Calculated properties

formula, symmetry, case, functional, remark, result
Sc-La-Y compound ScLa2Y, P4/mmm, -, HSE06 hybrid DFT, doubtful: the cell is unstable against strain in DFT, bulk modulus 36 GPa
rubidium strontium tantalum oxide (RbSr2TaO5), Immm, -, SevenNet-l3i5 (machine-learned potential), -, lowest ω_opt(Γ) (< 0 if imaginary) 70.79 cm-1
sodium thallium sulfide (NaTlS), P3m1, -, r2SCAN meta-GGA, -, calculated minimum direct band gap 2.032 eV
Ru-Ag-Zn-Sn compound RuAgZnSn, F-43m, -, r2SCAN+SOC, -, electronic DOS in a window of about ±0.2 eV centered on the Fermi energy 0.535 states/eV per atom; Fermi velocity averaged over the Fermi surface 6.066 10⁵ m/s
Pt-Au compound Pt4Au, I4/m, -, DFT (PBEsol), without LO-TO splitting, ω_max(Γ) 170 cm-1
zirconium vanadium boride (Zr2VB4), Immm, +2.4% biaxial strain in the (001) plane, HSE06 hybrid DFT, -, calculated bandgap energy 0.00 eV
In5PAs2Sb2, C2/m, -, PET-MAD-S 1.6 (machine-learned potential), without LO-TO splitting, ω_max(Γ) 219 cm-1
MgRb2Cl2Br2, I4/mmm, -, r2SCAN meta-GGA, -, calculated bandgap energy 5.09 eV
Co-Au-Cu-Sn compound CoAu2CuSn2, Immm, -0.75% uniaxial strain along [100], TASK, "not the ground state; doubtful: the run may have ended in a false, metastable or unconverged electronic or spin state", electronic DOS in a window of about ±0.2 eV centered on the Fermi energy 0.564 states/eV per atom; spin polarization around the Fermi energy -54.56 %; maximum local spin moment 1.707 μB
niobium tungsten molybdenum boride (NbW2MoB4), Amm2, -, DFT (PBEsol), -, lowest ω_opt(Γ) (< 0 if imaginary) 154.0 cm-1; EPC constant λ 0.417; average distance an electron travels between collisions at 300 K 8.095 nm
indium bismuth oxide (InBiO4), Cmmm, -, SevenNet-l3i5 (machine-learned potential), -, formation energy from the elements -1.11 eV/atom
beryllium cadmium selenide (BeCd4Se5), I-4, -, DFT (PBEsol), -, C13 48.47 GPa; C33 74.41 GPa; C44 27.73 GPa; Poisson's ratio (Hill) 0.342; isotropic aggregate VP 3.853 km s⁻¹; isotropic aggregate VS 1.890 km s⁻¹
MgZn2Te3, P3m1, -, r2SCAN meta-GGA, doubtful, κph ∥ c at 300 K 9.895 W m-1 K-1
beta-SrCN2, R-3m, at 8 GPa, DFT (PBEsol), -, me* 0.56 m₀
BaCa3O4, Cmmm, on the lattice of BaSr3O4, DD-r2SCANH, -, calculated bandgap energy 5.48 eV
Rh-Cd-Pb compound Rh2CdPb3, Fmmm, -, HSE06 hybrid DFT, -, volume 23.2 Å3/atom
Y-La compound YLa, P-6m2, -, rSCAN, -, electronic DOS in a window of about ±0.2 eV centered on the Fermi energy 1.969 states/eV per atom; Fermi velocity averaged over the Fermi surface 2.731 10⁵ m/s
Mg-Au-Zn compound MgAuZn, Pm, -, DFT (PBEsol), -, mean radius of the first coordination shell around the gold site 2.848 Å
In2Au3Sb5, R3m, -, HISS, -, volume 30.8 Å3/atom
paraelectric Al2BaO4, -, -, MACE-MPA-0 (machine-learned potential), without LO-TO splitting, ω_max(Γ) 939 cm-1
La-Ir-Ga compound LaIrGa3, I4mm, -, DFT (PBEsol), -, volume 19.4 Å3/atom
hexagonal FeInO3, -, -, PBEsol+DMFT, not the ground state, calculated bandgap energy 2.73 eV
Mn-Rh-Al compound MnRh2Al3, P4/mmm, -, revTPSS, -, net spin moment 0.39 μ_B/atom
Pt-Pd-Tl-Cd compound Pt3Pd6TlCd2, C2/m, -, SOGGA, -, electronic DOS in a window of about ±0.4 eV centered on the Fermi energy 0.841 states/eV per atom
α-Mg2C3, -, +2.25% shear strain between [001] and [010], PET-MAD-S 1.6 (machine-learned potential), -, total energy per atom referenced to zero strain 0.581 meV atom⁻¹; tangential stress 0.625 GPa
ordered In0.25Ga0.75N, P-4m2, +2.25% uniaxial strain along [100], DFT-LDA, -, volume 12.4 Å3/atom
ordered Ba0.5Ca0.5As, P-6m2, -2% uniaxial strain along [1-100], HSE06 hybrid DFT, without LO-TO splitting, ω_max(Γ) 230 cm-1
Co-Ag-Ga compound Co2AgGa2, P-3m1, -, PET-OMat-S (machine-learned potential), -, volume 14.9 Å3/atom
MgLa2Zn3Al4, P-4m2, -, HSE06 hybrid DFT, -, volume 21.0 Å3/atom
alpha-Li2O, -, +1.6% uniaxial strain along [110], r2SCAN meta-GGA, -, total energy per atom referenced to zero strain 0.127 meV atom⁻¹; uniaxial stress (tension positive) 2.716 GPa
niobium cadmium iodide (NbCdI4), C2/m, -, HSE06+D3(BJ), -, formation energy from the elements -0.67 eV/atom
Fe4AlGa3Ge4, I4mm, -, SevenNet-l3i5 (machine-learned potential), -, isotropic aggregate VS 2.250 km s⁻¹; Debye temperature (elastic) 307.7 K